DFT results

IrSrGe₂ [C2/c, #15], Na_Sr, substitution level 1/8 by HSE06 → density of states within about 0.4 eV of the Fermi energy 0.375 states/eV per atom
Sn₆GeSi₅ [Pm, #6], neutral Si_Sn (site 5 of 6), simulation box of 24 atoms by HSE12 → density of states within about 0.4 eV of the Fermi energy 0.014 states/eV per atom
BaIr2In9 [P6/mmm], Sn substituting for In (10-fold site), 1 in 18 by PBEsol → density of states within about 0.4 eV of the Fermi energy 0.321 states/eV per atom
V₃B₂ [P4/mbm, #127] by TASK → density of states within about 0.4 eV of the Fermi energy 0.341 states/eV per atom
In₈N₅As₃ [P3m1, #156] by r²SCAN+rVV10 → density of states within about 0.4 eV of the Fermi energy 0.086 states/eV per atom
Ag₅Pd₃ [Cmmm, #65], In_Ag (site 2 of 3), substitution level 1/20 by MS-PBEl → density of states within about 0.4 eV of the Fermi energy 0.390 states/eV per atom
Ni₃CoRu₄ [Imm2, #44] by PBEsol → density of states within about 0.4 eV of the Fermi energy 1.325 states/eV per atom, spin polarization around the Fermi energy 0.42 %, largest local magnetic moment (spin contribution) 0.988 μ_B
Al₆Sr₅ [P6̄m2, #187], neutral V_Sr (14-fold site), simulation box of 33 atoms by HISS → density of states within about 0.4 eV of the Fermi energy 0.533 states/eV per atom
Ru4Cu3O12 [Im-3], N substituting for O, 1 in 24 by HSE06 → density of states within about 0.4 eV of the Fermi energy 0.240 states/eV per atom
ZrLaTe₃ [C2/m, #12] by HSEsol → density of states within about 0.4 eV of the Fermi energy 0.439 states/eV per atom
VZrHf₂Se₈ [P2/m, #10], neutral Vac_Hf (site 1 of 2), simulation box of 24 atoms by rVV10 → density of states within about 0.4 eV of the Fermi energy 0.507 states/eV per atom, spin polarization around the Fermi energy 16.50 %, net spin magnetic moment per cell 0.296 μ_B, largest local magnetic moment (spin contribution) 0.391 μ_B
Co₂Ti₂Y [I4/mmm, #139], Cu_Co, substitution level 1/10 by PBEsol → density of states within about 0.4 eV of the Fermi energy 0.828 states/eV per atom
AlLa [Cmcm, #63], Sn_Al (10-fold site), substitution level 1/16 by r²SCAN → density of states within about 0.4 eV of the Fermi energy 0.655 states/eV per atom
InCu₇ [Fm3̄m, #225] by r²SCAN → density of states within about 0.4 eV of the Fermi energy 0.257 states/eV per atom
Mg3Ru2Ga3 [P-62m], Co substituting for Ru, 1 in 6 by WC → density of states within about 0.4 eV of the Fermi energy 0.504 states/eV per atom
Rh [Fm-3m] by optB88-vdW → density of states within about 0.4 eV of the Fermi energy 1.449 states/eV per atom
D88 Zr₅Si₃, Fe_Zr (8-fold site), substitution level 1/20 by r²SCAN+rVV10 → density of states within about 0.4 eV of the Fermi energy 0.488 states/eV per atom, spin polarization around the Fermi energy -1.09 %, net spin magnetic moment per cell 3.583 μ_B, largest local magnetic moment (spin contribution) 2.853 μ_B
L12 AgPt₃, Y_Ag, Y doping level: 25% by optB88-vdW → density of states within about 0.4 eV of the Fermi energy 0.887 states/eV per atom
nickel monoboride [Cmcm, #63] by HSE06 → density of states within about 0.4 eV of the Fermi energy 0.200 states/eV per atom
Al₂Ga₄Ca₃ [C2/m, #12] by r²SCAN-L → density of states within about 0.4 eV of the Fermi energy 0.379 states/eV per atom
W₄NbTa₂ [Cm, #8], neutral W_Ta (14-fold site), simulation box of 28 atoms by r²SCAN → density of states within about 0.4 eV of the Fermi energy 0.592 states/eV per atom
MnZr₆Si₂ [P6̄2m, #189] by v2-sregTM → density of states within about 0.4 eV of the Fermi energy 1.072 states/eV per atom
La2ZnN2 [I4/mmm], Ga substituting for Zn, 1 in 5 by HSE06 → density of states within about 0.4 eV of the Fermi energy 0.183 states/eV per atom
NiPdMg₂ [P4/mmm, #123] by HSE06 → density of states within about 0.4 eV of the Fermi energy 0.267 states/eV per atom